| formula | symmetry | method | elastic constant C44 [GPa] | Poisson's ratio (Hill average) | longitudinal speed of sound in a polycrystal [km/s] | transverse speed of sound in a polycrystal [km/s] | elastic Debye temperature [K] |
|---|---|---|---|---|---|---|---|
| ordered MgS0.5Se0.5 | I-42d | PET-OMAD-S (machine-learned potential) | 21.26 | 0.370 | 5.023 | 2.283 | 264.6 |